We ran rev-vdW-DF2 on Ni in place of one Si atom 2.1 Å below the Ru/Si-terminated CsCl-type RuSi(110) surface (remark: this method missed its lab check on pure metals) and found that its substitution energy E_sub (Ni from FM bulk Ni, Si to bulk Si) is 1.36 eV and its segregation energy relative to the equivalent site 4.2 Å below the surface (negative if this site is favored) is -0.03 eV.
We ran B3LYP-D4/C-PCM on the first transition state in the aqueous cleavage of the Si-Si bond of Si(SiH3)F2-SiH3 (a cluster model of silicon) by HF (6 further explicit waters, etchant at 1 mol/L, associative path; at this point: Si-F forms) and found that its d(Si–Si) for the bond to the leaving group is 2.345 Å, its modulus of the imaginary frequency ωi is 43 1/cm, its Si-F distance (forming bond) is 2.374 Å and its entering group–reaction centre–leaving group angle is 79 °.
We ran PBE0-D3(BJ)//ωB97X-D3(BJ) on the gas-phase dissociative electron attachment e⁻ + Zn(OH)(iPr-amd) → Zn(iPr-amd)⁻ + OH (iPr-amd: N,N'-diisopropylacetamidinato) (remark: not checked against measurements) and found that its 0 K thermochemical threshold energy is 3.20 eV.
We ran r2SCAN+rVV10 on the reaction Ru(C6H6)(chd) → Ru(chd)* + C6H6* (Ru(C6H6)(chd) = (benzene)(1,3-cyclohexadiene)ruthenium) at a full inhibitor layer of bis(dimethylamino)dimethylsilane (bound by SiMe2(NMe2)2 → SiC4H12N* + C2H6N*; 1.1 per nm²) on bare TiN(100) (1.78 nm² cell) (remark: an unconfirmed saddle) and found that its shortest reacting Ru–C bond distance in the transition-state structure, of 6 is 2.64 Å, its longest reacting Ru–C distance at the TS (of 6) is 4.37 Å, its interatomic distance between the reacting ruthenium and nitrogen atoms at the transition state is 2.31 Å and its interatomic distance between the reacting carbon and titanium atoms at the transition state is 3.14 Å.
When a freestanding 1.89 nm (111) film of scandium trialuminide (Al3Sc) (space group No. 221) (8 atomic layers, with 3.5 O atoms/nm² adsorbed in an ordered layer on the top face, 300 K, current along [10-1]) is calculated with RPBE on rescaled r2SCAN geometries (remark: not checked against measurements), the width-normalized ballistic conductance is 7.92 G₀/nm, the ballistic conductance per unit cross-sectional area is 0.321 ×10¹⁵ S/m², the ballistic conductance per unit area normalised by its bulk value is 0.572, the (σ/τ)/(σ/τ)_bulk at equal constant τ is 0.309 and the ballistic conductance ratio G/G_clean (same crystallographic direction) is 0.847.
When a Ga atom (neighbours O at 1.79, 1.85, 1.86 and 1.89 Å; nearest metal Zn at 2.83 Å; 3.77 Å from the defect) at interstitial H (charge +1; as a hydroxyl; nearest metals Ga at 2.4 Å, Zn at 2.4 Å, Zn at 2.5 Å, Zn at 2.8 Å and Ga at 2.9 Å) in amorphous InGaZnO4 is calculated with r2SCAN ΔSCF (remark: not checked against measurements; a learned potential made the glass; without the cell's charged background, about 0.2 eV higher per unit of positive charge), the Ga 2p binding energy relative to the average for gallium in the defect-free film is 0.41 eV.
We ran optB88-vdW//r2SCAN+rVV10 on the reaction N-H* + Ru(EtCp)2 → N-Ru(EtCp)* + EtCpH (Ru(EtCp)2 = bis(ethylcyclopentadienyl)ruthenium) at a full inhibitor layer of 1,2,4-triazole (bound by triazole + NH2* → C2H2N3* + NH3; 3.4 per nm²), less one molecule per cell, on amorphous Si3N4 with 4.3 NH2 and 4.3 NH per nm² (1.16 nm² cell) (remark: not checked against measurements; its edge-sharing tetrahedra may be unusually reactive; one patch of a glass that a learned potential made; the slab has a lower form) and found that its transition-state level, with the zero of energy at the separated reactants is 1.74 eV, its activation energy from the adsorbed state is 3.10 eV, its shift of the transition-state energy by the inhibitor, inhibited less uninhibited surface, each at its best site is 0.44 eV, its reaction energy to the adsorbed products, relative to the separated reactants is 0.80 eV and its reaction energy from the separated reactants to the separated products is 1.67 eV.
We ran ωB97M-V/SMD//B3LYP-D4 on the cleavage of the Si-N bond in Si(NH2)F2-NHSiH3 (a Si3N4 model cluster) by aqueous F⁻ (3 further explicit waters, etchant at 1 mol/L, associative path) (remark: this method missed its lab check) and found that its relative free energy ΔG of the adduct INT3 at 25 °C with the separated reactants as reference is -15.0 kJ/mol, its G(TS4) − G(separated reactants) for Si–F bond formation at 25 °C is 16.3 kJ/mol, its ΔG of adduct intermediate IM4 with respect to the separate reactants at 25 °C is -17.9 kJ/mol, its G(fifth intermediate, adduct) − G(separated reactants) at 25 °C is 6.6 kJ/mol, its Gibbs energy of the sixth transition state relative to the separated reactants (H transfer, 25 °C) is 13.8 kJ/mol and its Gibbs free energy change ΔG from the free reactants to the 6th intermediate (adduct) at 25 °C is 10.6 kJ/mol.
When adsorbed SiO on W(110) is calculated with optB88-vdW//rev-vdW-DF2 (remark: the same calculation in rev-vdW-DF2 missed its lab check on binding energies), the adsorption free energy in the harmonic approximation at 200 °C and 10 Pa is -2.08 eV, the adsorption free energy in the harmonic approximation at 300 °C and 10 Pa is -1.83 eV and the adsorption free energy in the harmonic approximation at 400 °C and 10 Pa is -1.58 eV.
We ran r2SCAN + Boltzmann transport on D022 Al3Ti(112) with one adsorbed Cl atom per cell (110 Å² surface cell) (remark: this method missed its lab check on pure metals) and found that its drift-momentum loss fraction 1 − p on electron scattering (specular = 0) is 0.874, its (ρ_film − ρ0)·t/2 for a thick film with two identical surfaces, averaged over current directions is 22.08 μΩ cm nm, its excess resistivity × film thickness per surface, thick-film limit, for current flow along [11-1] is 25.97 μΩ cm nm, its excess resistivity × film thickness per surface, thick-film limit, for current flow along [1-10] is 18.18 μΩ cm nm, its diffuse scattering cross section per defect is 20.4 Å² and its Δ(ρt)/nd with nd in nm⁻² (clean surface as reference) is 5.15 μΩ cm nm.
When pyrrole adsorbed on amorphous Al2O3 surface with an OH density of 7.2 nm⁻² (1.11 nm² cell, gas at 10 Pa) is calculated with transition-state theory on ωB97M-V//r2SCAN+rVV10 (remark: not checked against measurements; includes a surface proton's move; one patch of a glass that a learned potential made; the slab has a lower form), the log10 of the equilibrium site occupancy (fraction of sites) by the intact molecule at 250 °C, neglecting reactions is -3.6.
We ran HSE06 on a B–C defect pair (BAl–CN) in wurtzite aluminum nitride (space group No. 186) (in its lowest form at each charge) (remark: not checked against measurements) and found that its lowest principal value of the defect elastic dipole, q = +2, Fermi energy at the valence-band maximum (expansion positive) is -15.1 eV, its P2 (principal elastic dipole components ordered P1 ≤ P2 ≤ P3, positive = expansive), q = +2, EF = E_VBM is -10.2 eV and its most positive principal value of the elastic dipole tensor for charge state +2, Fermi level pinned at the VBM (positive for an expansive defect) is 19.6 eV.
When the protonolysis reaction RuF5(g) + N2H4(g) → Ru(NH2NH)F4(g) + HF(g) is calculated with PBE0-D3(BJ)//ωB97X-D3(BJ) (remark: the same calculation in ωB97M-V missed its lab check on activation energies), the activation enthalpy at 298 K relative to the separated reactants on the doublet surface is -99.7 kJ/mol.
We ran r2SCAN ΔSCF on HSE06 geometries on a Hf atom (bonded to 6 O at 1.97 to 2.38 Å; 3.5 Å into the amorphous Hf0.5Zr0.5O2 from the SiO2/Hf0.5Zr0.5O2 interface nearest the channel's lower face) in a stack of Hf0.5Zr0.5O2/SiO2 gate stack on Si(001) (remark: atoms' shifts narrowly missed their lab check; one small model of the interface; a final state kept from drawing electrons into an empty level; the frozen core made Hf's shifts 21% too large in test molecules) and found that its Hf 4f binding energy shift relative to the average inside the amorphous Hf0.5Zr0.5O2 is 0.14 eV.
We ran r2SCAN on vacancy-mediated migration of Ru in divanadium nitride (V2N) (space group No. 162) (on V's site, paired with a vacancy of V) (remark: this method missed its lab check; a lower path may be missing) and found that its Q at fixed vacancy concentration is 2.20 eV.
When a 5-layer stack of H-MoTe2 in AbA BcB CaC AbA BcB stacking (sites lettered from the bottom, anions in capitals) is calculated with rev-vdW-DF2 (remark: not checked against measurements), the lattice const. (fixed to the 1L value) is 3.523 Å, the layer-layer binding energy per vdW interface is 22.84 meV Å⁻², the change in electrostatic potential from the bottom vacuum to the top vacuum is -234.1 mV and the perpendicular 2D polarization P⊥ (positive from bottom to top) is -2.073 pC/m.
When a Zr atom (bonded to 4 Cl, and to Co and 2 Si of the surface) of intact adsorbed ZrCl4 on bare CoSi2(111), ending in a Si-Co-Si trilayer (coverage 0.91 per nm²) is calculated with r2SCAN ΔSCF on r2SCAN+rVV10 geometries (remark: its lab check passed, but had no case like this; its calibration, in a metal, may not carry over; at best metastable, as a reacted form is lower; less sure for a transition metal in a compound), the Zr 3d5/2 BE (vs. EF, one-point calibration to experiment) is 180.74 eV.
When polar orthorhombic (Pca21) Hf0.5Zr0.5O2 with uncompensated vacancies on 1.56% of the O sites ((001) film at -2% biaxial strain, one quasi-random Hf16Zr16O63 cell, single domain, axis 1 the long one and 3 along the polarization as counted from fluorite) is calculated with r2SCAN (remark: not checked against measurements), the stiffness coefficient C44 is 95 GPa, the stiffness coefficient C55 is 101 GPa and the stiffness coefficient C66 is 149 GPa.
We ran B2GP-PLYP-D3(BJ)//ωB97X-D3(BJ) on the gas-phase dissociative electron attachment e⁻ + InMe(NMe3) → In(NMe3)⁻ + CH3 (remark: not checked against measurements) and found that its 0 K thermochemical threshold energy is 2.25 eV.
We ran optB88-vdW//rev-vdW-DF2 on the reaction Mo(N(CH3)2)2(NH2)* + H* → Mo(N(CH3)2)(NH2)* + HN(CH3)2* on Mo/N-terminated β-Mo2N(001) (remark: this method puts whole depositions too far uphill) and found that its ΔrE for separately adsorbed species is -0.10 eV.
When the reaction GeH4(g) → GeH3* + H* (dissociative adsorption; GeH3 goes to the Ge rest atom and H to the Ge adatom) at an adatom and the nearest rest atom (bare Ge and bare Ge) on unpassivated Ge(111)-2×2 surface with germanium adatoms (1.66 nm² cell) is calculated with transition-state theory on r2SCAN+rVV10 (remark: this method missed its lab check on barriers), the log10 of the reaction rate per free site in s⁻¹ from the gas at 1 Torr and 300 °C is -2.4, the log10 of the reaction rate per free site in s⁻¹ from the gas at 1 Torr and 400 °C is -1.7, the log10 of the reaction rate per free site in s⁻¹ from the gas at 1 Torr and 500 °C is -1.1, the log10(k/s⁻¹) from the adsorbed state at 300 °C is 4.1, the log10(k/s⁻¹) from the adsorbed state at 400 °C is 5.1 and the log10(k/s⁻¹) from the adsorbed state at 500 °C is 5.8.
When the reaction NH3(g) + H* → NH2* + H2(g) (exchange with a surface group; the molecule's H atom bonds to the surface group's H atom, and the rest of the molecule stays on the surface) at a surface Ga atom on otherwise adsorbate-free GaN(10-10) surface (1.32 nm² cell) is calculated with rev-vdW-DF2//r2SCAN+rVV10 (remark: not checked against measurements), the adsorption energy before reaction (negative if bound) is -1.57 eV, the reaction energy from separated reactants to separated products is -0.27 eV, the product-complex energy relative to the separated reactants (products adsorbed, not yet desorbed) is -0.38 eV and the desorption energy E_des (gaseous product) is 0.10 eV.
When the ionizing electron–MoH(CO)4 collision producing MoH(CO)3 + CO⁺ + 2e in the gas phase is calculated with r2SCAN-D4//ωB97X-D3(BJ) (remark: not checked against measurements), the 0 K thermochemical threshold energy is 15.52 eV.
We ran ωB97X-D3(BJ) on gaseous TaO(NH2)2⁻ (singlet, anion of: diamidooxotantalum) and found that its Hirshfeld partial charge on tantalum is 0.06 e, its Hirshfeld partial charge on oxygen is -0.51 e and its partial charge carried by each NH₂ moiety in the Hirshfeld scheme is -0.27 e.